Calculated properties

r²SCAN+SOC gives the tetragonal NbW5Mo4 (110) surface (P4/mmm) (t_film = 6.7 Å) a work function φ of 4.78 eV.